DFT results

Cr2Ir (Fd-3m)
functional: r2SCAN meta-GGA
σ_abs/V for a small spherical nanoparticle in water at λ = 400–700 nm: 7.7 μm²/μm³
σ_abs/V for a small spherical nanoparticle in water at λ = 700–1350 nm: 3.3 μm²/μm³

CaMg5Rh2 (Immm)
functional: r2SCAN meta-GGA
σ_abs/V for a small spherical nanoparticle in water at λ = 400–700 nm: 25 μm²/μm³
σ_abs/V for a small spherical nanoparticle in water at λ = 700–1350 nm: 4.5 μm²/μm³

YRhBi (P-62m)
functional: r2SCAN meta-GGA
σ_abs/V for a small spherical nanoparticle in water at λ = 400–700 nm: 11 μm²/μm³
σ_abs/V for a small spherical nanoparticle in water at λ = 700–1350 nm: 4.7 μm²/μm³

Ni2Cu2Ga (C2/m)
functional: r2SCAN meta-GGA
σ_abs/V for a small spherical nanoparticle in water at λ = 400–700 nm: 21 μm²/μm³
σ_abs/V for a small spherical nanoparticle in water at λ = 700–1350 nm: 5.5 μm²/μm³

La2AgSn (P4/mmm)
functional: r2SCAN meta-GGA
σ_abs/V for a small spherical nanoparticle in water at λ = 400–700 nm: 19 μm²/μm³
σ_abs/V for a small spherical nanoparticle in water at λ = 700–1350 nm: 5.7 μm²/μm³

MgPdCuGa (F-43m)
functional: r2SCAN meta-GGA
σ_abs/V for a small spherical nanoparticle in water at λ = 400–700 nm: 29 μm²/μm³
σ_abs/V for a small spherical nanoparticle in water at λ = 700–1350 nm: 0.94 μm²/μm³

Rh6Zn5B (Immm)
functional: r2SCAN meta-GGA
σ_abs/V for a small spherical nanoparticle in water at λ = 400–700 nm: 18 μm²/μm³
σ_abs/V for a small spherical nanoparticle in water at λ = 700–1350 nm: 7.2 μm²/μm³

SrIr2Ga5 (Immm)
functional: r2SCAN meta-GGA
σ_abs/V for a small spherical nanoparticle in water at λ = 400–700 nm: 20 μm²/μm³
σ_abs/V for a small spherical nanoparticle in water at λ = 700–1350 nm: 6.1 μm²/μm³